Calculated properties

r2SCAN+rVV10 run on trigonal KNaPb2As2 (potassium sodium lead arsenide) (P3m1, trigonal) finished: m*_DOS (electrons) = 1.1 mₑ, NC (300 K) = 2.7e+19 cm^-3, splitting between the lowest and second-lowest conduction bands = 0.50 eV, hole effective mass = 0.40 mₑ, density-of-states mass md* for holes = 1.4 mₑ, valence-band effective DOS at 300 K = 4.2e+19 cm^-3
r2SCAN run on monoclinic K4V(CN)6 (P21/c, monoclinic) finished: m*_DOS (electrons) = 1.5 mₑ, NC (300 K) = 4.6e+19 cm^-3, gap to the next-higher conduction band in the same spin channel = 0.05 eV, energy of the opposite-spin conduction band minimum above the CBM = 0.08 eV, density-of-states mass md* for holes = 22 mₑ, valence-band effective DOS at 300 K = 2.6e+21 cm^-3
r2SCAN run on BeCdSi2As4 (I-4) finished: m*_DOS (electrons) = 0.74 mₑ, NC (300 K) = 1.6e+19 cm^-3, splitting between the lowest and second-lowest conduction bands = 0.12 eV, hole effective mass = 0.39 mₑ, density-of-states mass md* for holes = 0.97 mₑ, valence-band effective DOS at 300 K = 2.4e+19 cm^-3
r2SCAN run on Li3CuNp2Se6 (C2/m) finished: m*_DOS (electrons) = 28 mₑ, NC (300 K) = 3.7e+21 cm^-3, gap to the next-higher conduction band in the same spin channel = 0.00 eV, hole effective mass = 3.2 mₑ, density-of-states mass md* for holes = 4.9 mₑ, valence-band effective DOS at 300 K = 2.7e+20 cm^-3
r2SCAN+rVV10 run on rhombohedral Sr3Bi2Te2S4 (R-3m, rhombohedral) finished: m*_DOS (electrons) = 0.33 mₑ, NC (300 K) = 4.8e+18 cm^-3, splitting between the lowest and second-lowest conduction bands = 0.19 eV, hole effective mass = 1.5 mₑ, density-of-states mass md* for holes = 1.2 mₑ, valence-band effective DOS at 300 K = 3.2e+19 cm^-3
r2SCAN run on Tl2CeCu2S4 (C2/m) finished: m*_DOS (electrons) = 25 mₑ, NC (300 K) = 3.2e+21 cm^-3, splitting between the lowest and second-lowest conduction bands = 0.00 eV, hole effective mass = 2.0 mₑ, density-of-states mass md* for holes = 4.6 mₑ, valence-band effective DOS at 300 K = 2.5e+20 cm^-3
r2SCAN+U run on monoclinic Ba5Mo2O10 (barium molybdenum oxide) (Cc, monoclinic) finished: m*_DOS (electrons) = 6.9 mₑ, NC (300 K) = 4.6e+20 cm^-3, gap to the next-higher conduction band in the same spin channel = 0.00 eV, hole effective mass = 20 mₑ, density-of-states mass md* for holes = 9.6 mₑ, valence-band effective DOS at 300 K = 7.5e+20 cm^-3
r2SCAN+U run on trigonal RbHgCrF6 (rubidium mercury chromium fluoride) (P312, trigonal) finished: m*_DOS (electrons) = 1.0 mₑ, NC (300 K) = 2.5e+19 cm^-3, gap to the next-higher conduction band in the same spin channel = 0.53 eV, density-of-states mass md* for holes = 24 mₑ, valence-band effective DOS at 300 K = 3e+21 cm^-3, valence-band separation Ev1 − Ev2 within the VBM spin channel = 0.03 eV
r2SCAN+U run on monoclinic NaMnFe2(PO4)3 (C2/c, monoclinic) finished: m*_DOS (electrons) = 15 mₑ, NC (300 K) = 1.5e+21 cm^-3, gap to the next-higher conduction band in the same spin channel = 0.01 eV, density-of-states mass md* for holes = 21 mₑ, valence-band effective DOS at 300 K = 2.4e+21 cm^-3, valence-band separation Ev1 − Ev2 within the VBM spin channel = 0.00 eV
r2SCAN+U run on NiGaRhO4 (P4122) finished: m*_DOS (electrons) = 0.88 mₑ, NC (300 K) = 2.1e+19 cm^-3, gap to the next-higher conduction band in the same spin channel = 0.07 eV, hole effective mass = 2.6 mₑ, density-of-states mass md* for holes = 2.5 mₑ, valence-band effective DOS at 300 K = 9.6e+19 cm^-3
r2SCAN+rVV10 run on RbKNaBP2 (C2/m) finished: m*_DOS (electrons) = 3.3 mₑ, NC (300 K) = 1.5e+20 cm^-3, splitting between the lowest and second-lowest conduction bands = 0.35 eV, hole effective mass = 2.1 mₑ, density-of-states mass md* for holes = 2.6 mₑ, valence-band effective DOS at 300 K = 1e+20 cm^-3
r2SCAN run on half-Heusler HfRhSb finished: m*_DOS (electrons) = 3.5 mₑ, NC (300 K) = 1.6e+20 cm^-3, splitting between the lowest and second-lowest conduction bands = 0.43 eV, hole effective mass = 0.50 mₑ, density-of-states mass md* for holes = 1.7 mₑ, valence-band effective DOS at 300 K = 5.5e+19 cm^-3
r2SCAN run on Cs2NaInF6 (Fm-3m) finished: m*_DOS (electrons) = 0.57 mₑ, NC (300 K) = 1.1e+19 cm^-3, splitting between the lowest and second-lowest conduction bands = 2.76 eV, hole effective mass = 8.9 mₑ, density-of-states mass md* for holes = 35 mₑ, valence-band effective DOS at 300 K = 5.3e+21 cm^-3
r2SCAN run on BaSrZrSnO6 (F-43m) finished: m*_DOS (electrons) = 1.0 mₑ, NC (300 K) = 2.5e+19 cm^-3, splitting between the lowest and second-lowest conduction bands = 0.06 eV, hole effective mass = 2.0 mₑ, density-of-states mass md* for holes = 6.2 mₑ, valence-band effective DOS at 300 K = 3.8e+20 cm^-3
r2SCAN+rVV10 run on rhombohedral KYSeS (R3m, rhombohedral) finished: m*_DOS (electrons) = 1.4 mₑ, NC (300 K) = 4.3e+19 cm^-3, splitting between the lowest and second-lowest conduction bands = 2.31 eV, hole effective mass = 0.82 mₑ, density-of-states mass md* for holes = 1.6 mₑ, valence-band effective DOS at 300 K = 5.1e+19 cm^-3
r2SCAN+rVV10 run on tetragonal RbNaTl2Br8 (rubidium sodium thallium bromide) (I-4, tetragonal) finished: m*_DOS (electrons) = 0.47 mₑ, NC (300 K) = 8.2e+18 cm^-3, splitting between the lowest and second-lowest conduction bands = 0.86 eV, hole effective mass = 4.0 mₑ, density-of-states mass md* for holes = 7.7 mₑ, valence-band effective DOS at 300 K = 5.4e+20 cm^-3
r2SCAN+U run on KFe4(PO4)3 (P21/c) finished: m*_DOS (electrons) = 6.8 mₑ, NC (300 K) = 4.4e+20 cm^-3, gap to the next-higher conduction band in the same spin channel = 0.00 eV, energy of the opposite-spin conduction band minimum above the CBM = 0.17 eV, density-of-states mass md* for holes = 14 mₑ, valence-band effective DOS at 300 K = 1.4e+21 cm^-3
r2SCAN+rVV10 run on triclinic FrPH (P1, triclinic) finished: m*_DOS (electrons) = 0.75 mₑ, NC (300 K) = 1.6e+19 cm^-3, splitting between the lowest and second-lowest conduction bands = 1.06 eV, hole effective mass = 4.0 mₑ, density-of-states mass md* for holes = 7.4 mₑ, valence-band effective DOS at 300 K = 5e+20 cm^-3
r2SCAN+rVV10 run on γ-CuI (F-43m) finished: m*_DOS (electrons) = 0.18 mₑ, NC (300 K) = 2e+18 cm^-3, splitting between the lowest and second-lowest conduction bands = 3.34 eV, hole effective mass = 0.79 mₑ, density-of-states mass md* for holes = 2.2 mₑ, valence-band effective DOS at 300 K = 8e+19 cm^-3; vs experiment: hole mass = 1.4 m_e (from emission band temperature shift, exciton-electron collision emission)
r2SCAN run on Rb2Mg(SO4)2·6H2O (P21/c) finished: m*_DOS (electrons) = 0.52 mₑ, NC (300 K) = 9.4e+18 cm^-3, splitting between the lowest and second-lowest conduction bands = 0.84 eV, density-of-states mass md* for holes = 34 mₑ, valence-band effective DOS at 300 K = 5e+21 cm^-3, energy offset between the first and second valence bands = 0.00 eV
r2SCAN run on tetragonal Lu2Mo3O12 (lutetium molybdenum oxide) (P-421m, tetragonal) finished: m*_DOS (electrons) = 1.9 mₑ, NC (300 K) = 6.3e+19 cm^-3, splitting between the lowest and second-lowest conduction bands = 0.28 eV, hole effective mass = 43 mₑ, density-of-states mass md* for holes = 27 mₑ, valence-band effective DOS at 300 K = 3.5e+21 cm^-3
r2SCAN+rVV10 run on monoclinic PdSCl4 (C2/c, monoclinic) finished: m*_DOS (electrons) = 2.4 mₑ, NC (300 K) = 9.5e+19 cm^-3, splitting between the lowest and second-lowest conduction bands = 0.00 eV, hole effective mass = 16 mₑ, density-of-states mass md* for holes = 9.5 mₑ, valence-band effective DOS at 300 K = 7.3e+20 cm^-3
r2SCAN run on orthorhombic RbPb2F5 (rubidium lead fluoride) (Immm, orthorhombic) finished: m*_DOS (electrons) = 1.1 mₑ, NC (300 K) = 2.8e+19 cm^-3, splitting between the lowest and second-lowest conduction bands = 0.94 eV, hole effective mass = 4.7 mₑ, density-of-states mass md* for holes = 11 mₑ, valence-band effective DOS at 300 K = 8.7e+20 cm^-3
r2SCAN+rVV10 run on triclinic C20H36Sn2 (P-1, triclinic) finished: m*_DOS (electrons) = 0.82 mₑ, NC (300 K) = 1.9e+19 cm^-3, splitting between the lowest and second-lowest conduction bands = 0.84 eV, hole effective mass = 4.9 mₑ, density-of-states mass md* for holes = 5.0 mₑ, valence-band effective DOS at 300 K = 2.8e+20 cm^-3
r2SCAN+rVV10 run on Cs2PrSmS4 (P2/m) finished: m*_DOS (electrons) = 1.2 mₑ, NC (300 K) = 3.2e+19 cm^-3, splitting between the lowest and second-lowest conduction bands = 0.00 eV, hole effective mass = 1.0 mₑ, density-of-states mass md* for holes = 1.9 mₑ, valence-band effective DOS at 300 K = 6.7e+19 cm^-3
r2SCAN run on tetragonal EuCm(PO4)2 (I-4m2, tetragonal) finished: m*_DOS (electrons) = 19 mₑ, NC (300 K) = 2e+21 cm^-3, gap to the next-higher conduction band in the same spin channel = 4.13 eV, energy of the opposite-spin conduction band minimum above the CBM = 0.22 eV, hole effective mass = 15 mₑ, density-of-states mass md* for holes = 13 mₑ
r2SCAN+rVV10 run on rhombohedral RbPmSe2 (rubidium promethium selenide) (R-3m, rhombohedral) finished: m*_DOS (electrons) = 1.3 mₑ, NC (300 K) = 3.8e+19 cm^-3, splitting between the lowest and second-lowest conduction bands = 2.30 eV, hole effective mass = 0.73 mₑ, density-of-states mass md* for holes = 1.4 mₑ, valence-band effective DOS at 300 K = 4.4e+19 cm^-3
r2SCAN+U run on tetragonal Cs4Mn2PdF12 (cesium manganese palladium fluoride) (I41/amd, tetragonal) finished: m*_DOS (electrons) = 4.9 mₑ, NC (300 K) = 2.7e+20 cm^-3, gap to the next-higher conduction band in the same spin channel = 0.14 eV, hole effective mass = 45 mₑ, density-of-states mass md* for holes = 18 mₑ, valence-band effective DOS at 300 K = 2e+21 cm^-3
r2SCAN+rVV10 run on monoclinic C8H18S2Te (C2/c, monoclinic) finished: m*_DOS (electrons) = 4.2 mₑ, NC (300 K) = 2.1e+20 cm^-3, splitting between the lowest and second-lowest conduction bands = 0.63 eV, hole effective mass = 19 mₑ, density-of-states mass md* for holes = 8.9 mₑ, valence-band effective DOS at 300 K = 6.7e+20 cm^-3
r2SCAN run on hexagonal La2Ti3O9 (lanthanum titanium oxide) (P63/m, hexagonal) finished: m*_DOS (electrons) = 17 mₑ, NC (300 K) = 1.8e+21 cm^-3, splitting between the lowest and second-lowest conduction bands = 0.00 eV, hole effective mass = 3.9 mₑ, density-of-states mass md* for holes = 5.7 mₑ, valence-band effective DOS at 300 K = 3.5e+20 cm^-3
r2SCAN+rVV10 run on cubic NaTl2RuCl6 (sodium thallium ruthenium chloride) (Fm-3m, cubic) finished: m*_DOS (electrons) = 1.0 mₑ, NC (300 K) = 2.5e+19 cm^-3, gap to the next-higher conduction band in the same spin channel = 2.07 eV, energy of the opposite-spin conduction band minimum above the CBM = 1.22 eV, hole effective mass = 3.1 mₑ, density-of-states mass md* for holes = 5.5 mₑ
r2SCAN+rVV10 run on triclinic C16H12BrNO3 (P-1, triclinic) finished: m*_DOS (electrons) = 9.4 mₑ, NC (300 K) = 7.3e+20 cm^-3, splitting between the lowest and second-lowest conduction bands = 0.04 eV, hole effective mass = 24 mₑ, density-of-states mass md* for holes = 11 mₑ, valence-band effective DOS at 300 K = 9.1e+20 cm^-3